DFT results

compound  space group  system  method  remark  result
Nb in place of one Si atom in the top plane of the Si-terminated C54-TiSi2(111) surface  -  axes a < b < c, Nb relaxes off the site  rev-vdW-DF2  this method missed its lab check on pure metals; the clean surface is partly reconstructed  substitution energy of Nb for Si relative to bulk Nb and bulk Si 1.48 eV; ΔE_seg (this site minus the equivalent site at 4.4 Å depth) 0.02 eV
gaseous GeHF  -  name: fluorogermylene  ωB97M-V//ωB97X-D3(BJ)  -  energy of the relaxed cation relative to the cation at the neutral geometry -0.18 eV; energy change of the anion on relaxation from the neutral geometry -0.09 eV
orthorhombic HfSi  Pnma  atomic site-swapping disorder, degree of long-range order η = 0.75, 1 for perfect order, 0 for a random alloy  r²SCAN on PBEsol geometries  the lattice partly rebuilt itself on relaxing; a cell changed shape, which a film might not allow  N(EF) 0.44 states/(eV atom); energy per atom relative to the perfect crystal 0.359 eV per atom
gas-phase reaction SiMe3(NEt2) + H2O → SiMe2(NEt2)(OH) + CH4  -  -  ωB97M-V//PBE0-D3(BJ)  not checked against measurements; the barrier from the reactants' complex may be much higher  enthalpy of activation at 298 K (one step, relative to separated reactants) 183.2 kJ mol⁻¹; one-step free-energy barrier at T = 298 K and p = 1 bar, measured from the isolated reactants 236 kJ mol⁻¹; one-step free-energy barrier at T = 500 K and p = 1 bar, measured from the isolated reactants 271 kJ mol⁻¹; one-step free-energy barrier at T = 700 K and p = 1 bar, measured from the isolated reactants 306 kJ mol⁻¹
monoclinic ZrO2  P2_1/c  Fe_Zr, charge +1, spin 5/2, about C1 symmetry, nucleus: Fe with 6 O at 1.80 to 2.22 Å, part of the defect and with the most spin  DD-PBE0 on HSE06 geometries  transition-metal guests' couplings missed their lab check; the orbital term is left out, and may be large  isotropic component of the ⁵⁷Fe A tensor -10.4 MHz; iron-57 axial hyperfine constant (A∥ − A_iso)/2 2.63 MHz
gas-phase reaction cyclo[CH2CH2CH2CH2CHCH] → cyclo[CCHCH2CH2CH2CH] + H2  -  -  CCSD(T)//PBE0-D3(BJ)  not checked against measurements  enthalpy of reaction at 298 K 286.3 kJ mol⁻¹
gas-phase dissociation NHSiMe3 → (CH3)2SiNH + CH3  -  parent molecule: trimethylsilylaminyl radical  B2GP-PLYP-D3(BJ)//ωB97X-D3(BJ)  not checked against measurements  D_0 1.70 eV
InGaZnO4 (R3m) with Sb on 6.25% of the Zn sites (7.7×10²⁰ cm⁻³)  -  crystal with Ga and Zn in separate layers, periodic array of neutral dopants, at the undoped r2SCAN lattice, site symmetry m, no spin-orbit coupling  DFT (r2SCAN)  the same calculation in HSE06 missed its lab check  computed ΔEg on doping (host-like band edges) 0.461 eV
interfacial C in the Ir(111)/Si3N4(0001) coincidence interface (beta polymorph of Si3N4)  -  area per solute 1.60 nm², supercell with 25:3 surface cells, rotation angle 30°, in-plane strains in Si3N4 of 3.2% and 3.2%  DFT (PBEsol)  the same calculation in r2SCAN missed its lab check; an idealized interface, with no sites tried inside the Si3N4; includes a transfer of charge that parted faces wouldn't have  Δ(2γ_int) per solute atom in the Rice-Wang model, solute on the Si3N4 fracture surface (negative = embrittling) 1.28 eV
a-SiO2 (4.1 OH/nm²)  -  tetrakis(tert-butoxo)hafnium adsorbed on a full inhibitor layer of (dimethylamino)trimethylsilane (bound by SiMe3(NMe2) + H* → SiC3H9* + C2H7N; 2.8 per nm²), at a gas pressure of 10 Pa, in a 1.45 nm² simulation cell  transition-state theory on ωB97M-V//r²SCAN+rVV10  not checked against measurements; one patch of a glass that a learned potential made; the slab has a lower form; with estimated vibrations  log10 θeq of the intact molecule at 250 °C, neglecting reactions -8.9
rhombohedral ZnInGaO4  R3m  Zn-site vanadium, chemical potentials referenced to the elemental phases  r²SCAN with HSE06 band edges  an unsure finite-size correction; not checked against measurements  formation energy with the Fermi level at midgap -4.50 eV; preferred defect charge q with the electron chemical potential at mid-gap 3 e
RuCp2 adsorbed on bare β-Si3N4(0001)  -  molecularly adsorbed at 0.67 per nm²  CCSD(T)-corrected RPA+rSE//r²SCAN+rVV10  not checked against measurements; partly dissociated, with a bond stretched by over 18%; the surface is metastable, as it has a lower form  binding energy to the surface (negative if bound) -2.25 eV